First-principles data

Within PET-OMat-S (machine-learned potential), TaNb3W4 (I4mm) is found to have a shear modulus (VRH average) of 68.85 GPa, a VRH Young's modulus of 187.5 GPa, a highest zone-center phonon frequency of the computed cell of 236.5 cm^-1, a mixing energy relative to NbW and TaW in the P4/nmm structure of 0.141 meV per atom, a νH of 0.362 and an aggregate compressional wave velocity VP of 4.684 km s⁻¹.
Mg2ZnO3 (P2/m) was studied in SevenNet-l3i5+D3(BJ) (machine-learned potential), where its shear modulus (VRH average) equals 91.87 GPa, its VRH Young's modulus equals 231.6 GPa, its νH equals 0.260, its aggregate compressional wave velocity VP equals 7.767 km s⁻¹, its transverse elastic wave velocity in the polycrystal equals 4.422 km s⁻¹ and its Debye temperature ΘD from the average sound velocity equals 689.9 K.
HfTi2Mn8Zn (P3m1) was studied in PET-OMat-S (machine-learned potential), where its shear modulus (VRH average) equals 60.48 GPa, its VRH Young's modulus equals 162.4 GPa, its elastic stiffness coefficient c11 equals 260.4 GPa, its elastic stiffness coefficient c12 equals 146.7 GPa, its elastic stiffness coefficient c13 equals 121.4 GPa and its elastic stiffness coefficient c33 equals 250.7 GPa.
Within PET-OMat-S (machine-learned potential), Pt2AuAg3 (P-3m1) is found to have a shear modulus (VRH average) of 42.22 GPa, a VRH Young's modulus of 115.2 GPa, an elastic stiffness coefficient c11 of 230.8 GPa, an elastic stiffness coefficient c12 of 110.7 GPa, an elastic stiffness coefficient c13 of 97.78 GPa and an elastic stiffness coefficient c33 of 208.3 GPa.
Ga2AlAs3 (P31m) was studied in PET-MAD-S 1.6 (machine-learned potential), where its shear modulus (VRH average) equals 40.02 GPa, its VRH Young's modulus equals 100.0 GPa, its elastic stiffness coefficient c11 equals 125.6 GPa, its elastic stiffness coefficient c12 equals 44.01 GPa, its elastic stiffness coefficient c13 equals 28.52 GPa and its elastic stiffness coefficient c33 equals 145.7 GPa.
Within PET-OMat-S (machine-learned potential), AlBiS2 (P2/c) is found to have a shear modulus (VRH average) of 23.15 GPa, a VRH Young's modulus of 62.48 GPa, a νH of 0.349, an aggregate compressional wave velocity VP of 4.242 km s⁻¹, a transverse elastic wave velocity in the polycrystal of 2.041 km s⁻¹ and a Debye temperature ΘD from the average sound velocity of 242.3 K.
Zn4Hg4TeSSe6 (Pm) was studied in MACE-MPA-0 (machine-learned potential), where its shear modulus (VRH average) equals 14.99 GPa, its VRH Young's modulus equals 40.48 GPa, its highest zone-center phonon frequency of the computed cell equals 255.0 cm^-1, its mixing energy relative to Zn2Hg2SSe3 and Zn2Hg2TeSe3 in the R3m structure equals 2.287 meV per atom, its νH equals 0.350 and its aggregate compressional wave velocity VP equals 3.178 km s⁻¹.
In3GaPSb3 (Cm) was studied in PBEsol, where its shear modulus (VRH average) equals 24.78 GPa, its VRH Young's modulus equals 63.71 GPa, its νH equals 0.285, its Vickers hardness HV from an empirical formula equals 3.742 GPa, its aggregate compressional wave velocity VP equals 3.867 km s⁻¹ and its transverse elastic wave velocity in the polycrystal equals 2.119 km s⁻¹.